compound; symmetry; experiment; method; result
cubic V₂SnO₇; Pa-3; -; r2SCAN+U+rVV10; "ρ 3.32 g/cm³; decomposition energy (negative if stable) 37 meV per atom"
hexagonal barium stannate; P6₃/mmc; BaSnO3 (Pm-3m): density = 7.23 g/cm³ (calculated from lattice parameter); DFT-r2SCAN; "ρ 6.69 g/cm³; decomposition energy (negative if stable) 77 meV per atom; E_coh per atom 5.15 eV/atom"
SbO(PO4); C2/c; -; DFT-r2SCAN; "ρ 4.43 g/cm³; decomposition energy (negative if stable) -104 meV per atom; E_coh per atom 4.78 eV/atom"
rhombohedral In₇YO₁₂; R-3; -; DFT-r2SCAN; "ρ 6.94 g/cm³; decomposition energy (negative if stable) 32 meV per atom; E_coh per atom 4.82 eV/atom"